Calculated properties

[r²SCAN] ZnZr3C2 (P6_3/mmc, no. 194): formation energy = -0.80 eV/atom
[PBEsol] B5P2AsSb2 (P1, no. 1), P1 order with 44% unlike pairs: formation energy = 0.02 eV/atom
[r²SCAN] RuCo3Al4 (P4/mmm): formation energy = -0.60 eV/atom
[TPSS] Cs2LiScCl6 (Fm-3m): formation energy = -2.12 eV/atom